Task: estimate the DFT-r2SCAN result for LiUTiSe4 (space group Imma).
Answer: calculated band gap 0.00 eV

Q: What does DFT-HSE06 give for Li2UHf2Se6 (space group C2/m)?
A: The calculated band gap is 0.00 eV.

Q: What does DFT-HSE06 give for CoUS3 (space group Pnma, No. 62)?
A: The calculated band gap is 0.63 eV.

Q: What does DFT-HSE06 give for K3Ac2BiSe6 (space group C2/m, No. 12)?
A: The calculated band gap is 3.54 eV.